First-principles data

At the r2SCAN level, neutral antisite phosphorus on the copper sublattice in YCu<sub>4</sub>P<sub>2</sub> in P4<sub>2</sub>/mnm, tetragonal (28-atom cell, from the pure elements) shows an E<sub>f</sub> of 1.56 eV.
According to TM, Mg6Y6Rh2Ag2ZnAu in P-6 (remark: doubtful: it includes the strain energy of another functional's geometry) has a mixing energy relative to Mg<sub>3</sub>Y<sub>3</sub>RhAgZn and Mg<sub>3</sub>Y<sub>3</sub>RhAgAu in the P-6 structure of 2.466 meV per atom.